{"compound": "LaBiFe₂O₆ (lanthanum bismuth iron oxide)", "space_group": "R32", "method": "PET-OMat-S (machine-learned potential)", "cell volume per atom [Å^3/atom]": 12.4}